Calculated properties

Within PBE0-D3(BJ)//ωB97X-D3(BJ), the gas-phase dissociation Te(NH2)(OtBu) → Te(NH2) + OtBu (remark: not checked against measurements) is found to have a bond dissociation energy at 0 K of 2.26 eV.
gaseous CH3F (name: fluoromethane) was studied in binary-encounter-Bethe (BEB) theory on G0W0 levels//ωB97X-D3(BJ) (remark: this method missed its lab check), where its peak total electron-impact ionization cross section equals 4.10 Å².
Within rev-vdW-DF2, an ordered monolayer of the phosphonic acid C6H7O3P (R-PO(OH)2 → RPO3H* + ½ H2, R = phenyl) on clean TiC(100) surface (remark: this kind of calculation missed its lab check) is found to have a packing density with the lowest energy per molecule (out of 3.06, 3.57 and 4.29) of 3.57 molecules/nm².
Within ωB97M-V//ωB97X-D3(BJ), the gas-phase dissociative ionization e⁻ + Sc(NH2)(OiPr)2 → Sc(OiPr)2 + NH2⁺ + 2 e⁻ (remark: not checked against measurements) is found to have a thermochemical threshold energy at 0 K of 15.36 eV.